Within DFT-PBEsol, the point defect v_Sb^× (site 2 of 2) in Al4InAs3Sb2 in Cm (30-atom cell, from the pure elements) (remark: doubtful) is found to have a formation energy of 2.70 eV.
Within DFT-PBEsol, the point defect v_F^× in ScOF in Fddd (48-atom cell, from the pure elements) is found to have a formation energy of 6.06 eV.
The point defect Hf_Mo^× in MoHfGe in P31m (27-atom cell, from the pure elements) was studied in DFT-r2SCAN, where its formation energy equals -0.23 eV.
The point defect P_i^× in In7P6Sb in R3m (42-atom cell, from the pure elements) was studied in vdW-DF2 (remark: doubtful: it includes the strain energy of another functional's geometry), where its formation energy equals 2.57 eV.
Within r²SCAN+SOC, the point defect H_i^× in AlTa2C in R3m (28-atom cell, from the pure elements) (remark: doubtful: it includes the strain energy of another functional's geometry) is found to have a formation energy of 0.18 eV.
A neutral Cu-on-Rh antisite in RhCu in I41/amd (32-atom cell, Cu-rich) was studied in PET-MAD-S 1.6 (machine-learned potential), where its formation energy equals 0.07 eV.
A neutral S vacancy (site 1 of 3) in a sheet of Bi5SbS3Te6 (30-atom cell, from the pure elements) was studied in DFT-HSE06 (remark: doubtful: it includes the strain energy of another functional's geometry), where its formation energy equals 1.25 eV.
A neutral Zn vacancy in ZnGa2S2Te2 in P1 (35-atom cell, from the pure elements) was studied in r²SCAN+rVV10+SOC (remark: doubtful: it includes the strain energy of another functional's geometry), where its formation energy equals 2.42 eV.
Within SG4, the point defect Se_S^× in BiKSSe in R3m (28-atom cell, from the pure elements) (remark: doubtful: it includes the strain energy of another functional's geometry) is found to have a formation energy of 0.00 eV.
Within r²SCAN+rVV10, a neutral Pt-on-Al antisite in PtAl4Si in P4/mmm (24-atom cell, from the pure elements) (remark: doubtful: it includes the strain energy of another functional's geometry) is found to have a formation energy of -0.52 eV.
The point defect Hf_Ti^× in Ti2HfSi2 in P4/mbm (30-atom cell, from the pure elements) was studied in DFT-PBEsol, where its formation energy equals 0.08 eV.
Within LAK, a neutral W vacancy in WPt5 in R32 (24-atom cell, W-rich) (remark: doubtful: it includes the strain energy of another functional's geometry) is found to have a formation energy of 0.99 eV.
A neutral Al vacancy in SrMg6Al2 in P4/mmm (72-atom cell, from the pure elements) was studied in r²SCAN+rVV10, where its formation energy equals 0.73 eV.
The point defect v_O^× in a sheet of AlOCl (24-atom cell, from the pure elements) was studied in DFT-HSE06 (remark: doubtful: it includes the strain energy of another functional's geometry), where its formation energy equals 6.74 eV.
Within AM05, the point defect N_i^× in Ti4N in Cmmm (30-atom cell, Ti-rich) (remark: doubtful: it includes the strain energy of another functional's geometry) is found to have a formation energy of -0.43 eV.
The point defect v_Mo^× in CuMoTiHf in P4mm (32-atom cell, from the pure elements) was studied in DFT-r2SCAN, where its formation energy equals 2.09 eV.
Within DFT (LDA), a neutral In vacancy (site 1 of 2) in ScTiCu4In2 in P4/mmm (32-atom cell, from the pure elements) (remark: doubtful: it includes the strain energy of another functional's geometry) is found to have a formation energy of 2.67 eV.
The point defect Si_Rh^× in CuRhScSi2 in I-4m2 (25-atom cell, from the pure elements) was studied in SevenNet-0 (machine-learned potential), where its formation energy equals 1.97 eV.
Within AM05, a neutral As vacancy (site 2 of 3) in Ga3Al4As7 in R3 (28-atom cell, from the pure elements) (remark: doubtful: it includes the strain energy of another functional's geometry) is found to have a formation energy of 3.67 eV.
Within r²SCAN+SOC, the point defect v_Zr^× in Zn5Pd4Zr in P4/mmm (40-atom cell, from the pure elements) (remark: doubtful) is found to have a formation energy of 2.21 eV.
Within r²SCAN+rVV10, the point defect Pb_Te^× (site 3 of 4) in SnPb5S2Te4 in Pm (24-atom cell, from the pure elements) is found to have a formation energy of 2.48 eV.
The point defect Hf_Zr^× in Zr3HfSe8 in R-3m (24-atom cell, from the pure elements) was studied in HSE06+D3(BJ) (remark: doubtful: it includes the strain energy of another functional's geometry), where its formation energy equals 0.04 eV.
The point defect v_W^× (site 1 of 3) in W6NbTa in Cmmm (32-atom cell, from the pure elements) was studied in PET-OMat-S (machine-learned potential), where its formation energy equals 3.50 eV.
The point defect Hf_Al^× in Al3IrHf2 in R-3m (24-atom cell, from the pure elements) was studied in MACE-MPA-0 (machine-learned potential), where its formation energy equals 0.91 eV.
Within PET-OMat-S (machine-learned potential), a neutral Cl vacancy in CsMnCl3 in Pm-3m (40-atom cell, from the pure elements) is found to have a formation energy of 3.12 eV.
Within DFT-r2SCAN, a neutral C-on-N antisite in TiHf2C2N in P3m1 (24-atom cell, from the pure elements) is found to have a formation energy of 1.76 eV.
The point defect Pt_Ti^× in PdPtTi2 in Cmmm (32-atom cell, from the pure elements) was studied in DFT-r2SCAN, where its formation energy equals -0.36 eV.
Within r²SCAN+D3(BJ)-ATM, the point defect v_Pd^× in PdCs2H2 in I4/mmm (25-atom cell, from the pure elements) is found to have a formation energy of 0.89 eV.
The point defect Ag_Te^× (next to 5 Ag and 1 Bi) in BiAg3Te4 in C2/m (24-atom cell, from the pure elements) was studied in DFT-PBEsol, where its formation energy equals 1.11 eV.
The point defect v_Ac^× in LaAcCs2S4 in P2/m (32-atom cell, from the pure elements) was studied in DFT-PBEsol, where its formation energy equals 10.10 eV.
The point defect O_i^× in Ru2CsAs2 in I4/mmm (25-atom cell, from the pure elements) was studied in DFT-PBEsol, where its formation energy equals -2.01 eV.
The point defect Ca_Pd^× in InPdCa2 in P4/mmm (32-atom cell, from the pure elements) was studied in DFT-HSE06 (remark: doubtful: it includes the strain energy of another functional's geometry), where its formation energy equals 2.62 eV.